compound	symmetry	functional	energy relative to the composition-weighted average of Ga$_{7}$N$_{3}$As$_{4}$ and Ga$_{7}$N$_{3}$Sb$_{4}$ in their R3 forms [meV/atom]
Ga7N3Sb3As	P1	HSE06 hybrid DFT	12.93